Simulation summary

With HSE06 (partly with r2SCAN force constants) + T-matrix and Boltzmann transport, we obtain for a N$_{O}$ center in ZnO (zinc oxide) (charge state +1, 2 unpaired electrons, free-carrier scattering neglected, defect concentration 1 × 10²⁰ cm⁻³) (remark: the same calculation in r2SCAN missed its lab check on dopants that give free carriers; the defect's scattering is probably a little low; leaves out scattering by the defect's spin or reorientation; from a small supercell, whose images affect the defect strongly) an avg. phonon-defect scattering rate (ΔIFC only, f = 1.5 THz) of 80 ns⁻¹, an avg. phonon-defect scattering rate (ΔIFC only, f = 2 THz) of 81 ns⁻¹, an avg. phonon-defect scattering rate (ΔIFC only, f = 3 THz) of 77 ns⁻¹ and an avg. phonon-defect scattering rate (ΔIFC only, f = 4 THz) of 53 ns⁻¹.

With r2SCAN + T-matrix and Boltzmann transport, we obtain for a P$_{O}$ center in ZnInGaO$_{4}$ (zinc indium gallium oxide) (R3m) (ordered crystal model, O site in a 3 Ga/1 Zn coordination shell, defect charge q = -1, N$_{def}$ = 1×10^20 cm^-3, phonon-electron scattering omitted) (remark: this method missed its lab check on dopants that give free carriers; the defect's scattering is probably a little low; the real, disordered material conducts heat much less well) an avg. phonon-defect scattering rate (ΔIFC only, f = 0.5 THz) of 0.11 ns⁻¹ and an avg. phonon-defect scattering rate (ΔIFC only, f = 1 THz) of 2.5 ns⁻¹.